Computed values

According to rev-vdW-DF2, orthorhombic In2AlPAs2 (space group Imm2) (remark: doubtful: the gap is so narrow that the bands may be inverted) has an electron effective mass of 0.03 electron masses.